InGaZnO4, knocked-on oxygen atom, layered, Ga/Zn-ordered structure, axes b < a < c, bonded to 2 Ga and 2 Zn, 182-atom cell at 0 K, kicked along [-0.03 -1 -0.16], 44° from pointing at a bonded neighbour, on a line that passes 0.7 Å from the Ga atom 3.9 Å ahead, one trajectory after a recoil of 17.2 eV
functional: r²SCAN molecular dynamics
remark: may be off, as a trajectory didn't conserve energy well
recoil atom displacement after 313.71 fs: 4.74 Å
recoil atom displacement after 467.46 fs: 4.69 Å

WSe2, knocked-on selenium atom, 2H polytype, bonded to 3 W, 150-atom cell at 0 K, at r2SCAN+rVV10's lattice, kicked along [-0.11 -0.89 1 -0.55], 104° from pointing at a bonded neighbour, on a line that passes 1.2 Å from the Se atom 4.9 Å ahead, one trajectory after a recoil of 11.9 eV
functional: r²SCAN molecular dynamics
remark: may be off, as a trajectory didn't conserve energy well
recoil atom displacement after 60.92 fs: 2.48 Å
recoil atom displacement after 95.43 fs: 2.99 Å
recoil atom displacement after 139.47 fs: 2.97 Å
recoil atom displacement after 206.97 fs: 3.01 Å
recoil atom displacement after 311.97 fs: 3.46 Å
recoil atom displacement after 461.97 fs: 4.39 Å

AlF3, knocked-on fluorine atom, α-AlF3 structure, bonded to 2 Al, 176-atom cell at 0 K, kicked along [-0.74 -0.26 1 0.58], 97° from pointing at a bonded neighbour, on a line that passes 0.1 Å from the F atom 2.9 Å ahead, one trajectory after a recoil of 24.8 eV
functional: r²SCAN molecular dynamics
recoil atom displacement after 30.03 fs: 1.95 Å
recoil atom displacement after 44.87 fs: 1.97 Å
recoil atom displacement after 68.73 fs: 2.54 Å
recoil atom displacement after 102.62 fs: 3.27 Å
recoil atom displacement after 152.5 fs: 2.95 Å
recoil atom displacement after 229.64 fs: 2.95 Å